Calculated properties

Ta2MoS4Se2 [P-6m2], -1.5% biaxial strain in the (0001) plane / HSE06 / N(E) within ~0.2 eV of E_F 0.400 states/eV per atom
hexagonal Hf4B2GeZn [No. 187] / PBEsol / N(E) within ~0.2 eV of E_F 0.597 states/eV per atom
monoclinic FeTi2Si2 [No. 12], -2% biaxial strain in the (001) plane / AM05 / N(E) within ~0.2 eV of E_F 0.533 states/eV per atom
tetragonal NaFeP [No. 129], at 1.5 GPa / LDA / N(E) within ~0.2 eV of E_F 0.407 states/eV per atom
tetragonal Ti3Ru2Al [No. 123], on the lattice of Ti3Cu2Al / HSE06 / N(E) within ~0.2 eV of E_F 0.590 states/eV per atom / shear modulus (VRH average) 79.58 GPa / VRH-averaged elastic modulus E 206.4 GPa / c11 413.8 GPa / c12 50.64 GPa / c13 114.2 GPa
cubic KRuO3 [No. 221] / SG4 / N(E) within ~0.2 eV of E_F 0.754 states/eV per atom / shear modulus (VRH average) 102.5 GPa / VRH-averaged elastic modulus E 259.4 GPa / c11 330.0 GPa / c12 111.1 GPa / c44 98.13 GPa
tetragonal SrPt2As [No. 122] / r²SCAN / N(E) within ~0.2 eV of E_F 0.271 states/eV per atom
orthorhombic InAl3Se2Te4 [No. 44], on the lattice of InSb3Se2Te4 / PBEsol (remark: doubtful: a control may not isolate what it is meant to, or may not be quite as described) / N(E) within ~0.2 eV of E_F 0.485 states/eV per atom